[DFT (PBE)] NaLiAu2Ge2 (space group Imm2), neutral Li-on-Na antisite, 24-atom cell: density of states within about 0.4 eV of the Fermi level = 0.264 states/eV per atom
[rev-vdW-DF2] WTaSe2Te2 (space group No. 156), antimony dopant on a selenium site (next to 3 W), substitution level 1/8 (remark: doubtful): density of states within about 0.4 eV of the Fermi level = 0.507 states/eV per atom
[DFT (r2SCAN)] HfTa2C3 (space group No. 71), neutral vacancy on the hafnium sublattice, cell size N_atoms = 30: density of states within about 0.4 eV of the Fermi level = 0.224 states/eV per atom
[WC] NbTiO4 (space group No. 123) (remark: doubtful): density of states within about 0.4 eV of the Fermi level = 0.573 states/eV per atom, spin polarisation near the Fermi level = 76.58 %